First-principles data

Formula & Symmetry & Case & Theory & Remark & Result \\
\hline
bixbyite In2O3 & - & rhenium on the indium site, substituting at Wyckoff site 24d with 6 O around it at a mean 2.19 Å, best-case growth environment for doping, Re and In chemical potentials 0 and -0.93 eV versus their elemental reservoirs & r²SCAN with HSE06 band edges & a lower state may be missing; not checked against measurements & formation energy with Fermi level at valence band top (charge +3) -6.10 eV; formation energy with Fermi level at valence band top (charge +2) -4.59 eV; formation energy with Fermi level in mid gap -2.19 eV \\
O-deficient site (V_O) with added S close to the a-Al2O3/a-InGa3Zn2O8 interface & - & distance from interface 1 into the amorphous Al2O3: 0.7 Å & DFT-HSE06 & one site in one model; a lower structure may be missing; includes a wider rearrangement of the stack; an unsure charge correction; its depth differs with its charge; not checked against measurements & binding energy (positive if bound) relative to a free S atom (charge +2 before and after) 3.03 eV; binding energy (positive if bound) relative to a free S atom (Fermi level at mid-gap of amorphous InGa3Zn2O8) 3.03 eV \\
H2(a) → 2 H(a) over Ru(0001) predosed with O to 11.8 atoms/nm² & - & simulation cell of 1.02 nm² in the surface plane & harmonic transition-state theory on rev-vdW-DF2 & this method missed its lab check on clean surfaces' barriers; a stray imaginary mode, so a lower structure may lie near & log10 of the forward rate constant in s⁻¹ (200 °C) 7.5; log10 of the forward rate constant in s⁻¹ (300 °C) 7.8; log10 of the forward rate constant in s⁻¹ (400 °C) 8.1 \\
amorphous Si3N4 surface with 4.3 NH2 nm⁻² and 4.3 NH nm⁻² & - & reaction [C5H9O2]* + Ru(tmm)(CO)3 → [C5H9O2]Ru(tmm)(CO)2* + CO (Ru(tmm)(CO)3 = tricarbonyl(trimethylenemethane)ruthenium) at a full inhibitor layer of pivalic acid (bound by tBuCOOH + NH2* → C5H9O2* + NH3; 3.4 per nm²), less one molecule per cell,, lateral cell area: 1.16 nm² & r²SCAN+rVV10 & one patch of a glass that a learned potential made; the slab has a lower form & Bader charge of the reacting O atom at the transition state -1.24 e; Bader charge of the reacting Ru atom at the transition state 0.89 e; Bader charge of the reacting C atom at the transition state 1.15 e \\
α-cristobalite SiO2(101) slab with single (Q3) silanols at a coverage of 4.9 nm⁻² & - & Nb atom (bonded to 5 Cl, and to O of the surface) of intact adsorbed NbCl5, adsorption density 0.61 nm⁻² & r²SCAN ΔSCF on r²SCAN+rVV10 geometries & its lab check passed, but had no case like this; its calibration, in a metal, may not carry over; less sure for a transition metal in a compound & core-level Nb 3d5/2 binding energy (from the vacuum level of the adsorbate-free surface, calibrated to one measured line) 213.93 eV \\
hydroxylated α-Al2O3(0001) (15.3 bridging OH/nm²) & - & C atom (in a molecule with no bond to the surface; bonded to H and 2 C; one of 5 alike) of intact adsorbed aniline, adsorption density 0.73 nm⁻² & r²SCAN ΔSCF on r²SCAN+rVV10 geometries & not checked against measurements & core-level C 1s binding-energy shift (relative to C bonded to H and 2 C in gaseous aniline, 1.39 and 1.40 Å from its heavy neighbours) -0.49 eV; initial-state part of the C 1s shift (relative to C bonded to H and 2 C in gaseous aniline, 1.39 and 1.40 Å from its heavy neighbours) 0.31 eV; final-state (screening) part of the C 1s shift (relative to C bonded to H and 2 C in gaseous aniline, 1.39 and 1.40 Å from its heavy neighbours) -0.80 eV \\
clean Ir(111) surface & - & Cl atom (bonded to Si, and to Ir of the surface; Cl-Si 2.18 Å, Cl-surface Ir 2.49 Å) of intact adsorbed SiHCl3, adsorption density 0.98 nm⁻² & r²SCAN ΔSCF on r²SCAN+rVV10 geometries & its lab check passed, but had no case like this; partly dissociated, with a bond stretched by over 18%; at best metastable, as a reacted form is lower & core-level Cl 2p3/2 binding energy (from the Fermi level, calibrated to one measured line) 198.93 eV \\
BaGaGe & P63/mmc & r2SCAN structure & LAK + Boltzmann transport with a constant mean free path & the same calculation in r2SCAN missed its lab check; a component's sign depends on the scattering that is assumed & ordinary weak-field Hall coefficient at 295 K (negative if electron-like) (field along a) -2.24 ×10⁻¹⁰ m³/C; ordinary weak-field Hall coefficient at 295 K (negative if electron-like) (field along c) -3.94 ×10⁻¹⁰ m³/C; ordinary weak-field Hall coefficient at 295 K (negative if electron-like) (averaged over directions) -2.81 ×10⁻¹⁰ m³/C \\
Mg_Cu in Cu(100) (site depth 1.8 Å) & - & - & r²SCAN+rVV10 on rescaled rev-vdW-DF2 geometries & the same calculation in rev-vdW-DF2 missed its lab check on pure metals & substitution energy (Mg taken from solid Mg, Cu returned to solid Cu) 0.05 eV; segregation energy (from the like site 5.4 Å deep, negative if this site is favored) -0.01 eV \\
I41/amd TiO2 (anatase) as a freestanding (001) slab 10 cation layers thick & - & uncovered surfaces & r²SCAN+rVV10 & not checked against measurements & mean cation Bader charge in cation layer 1 (counted from the surface, mean of both faces) 2.28 e; mean cation Bader charge in cation layer 2 (counted from the surface, mean of both faces) 2.36 e; mean cation Bader charge in cation layer 3 (counted from the surface, mean of both faces) 2.36 e; mean cation Bader charge in cation layer 4 (counted from the surface, mean of both faces) 2.36 e; mean cation Bader charge in cation layer 5 (counted from the surface, mean of both faces) 2.36 e \\
gas-phase ligand-exchange reaction Ga(CH3)3 + SiH(CH3)3 → GaH(CH3)2 + Si(CH3)4 & - & - & r²SCAN-D4//ωB97X-D3(BJ) & not checked against measurements & reaction enthalpy at 298 K -14.5 kJ/mol \\
Si & - & interstitial fluorine neighboring interstitial oxygen, charge +1, C1 but nearly Cs symmetry, local vibrational mode: the 2nd highest of 3 & DFT-r2SCAN & - & harmonic wavenumber 698 cm-1; harmonic wavenumber (64-site cell, one k-point) 717 cm-1; harmonic wavenumber (¹⁸O in place of ¹⁶O at the defect's O) 687 cm-1 \\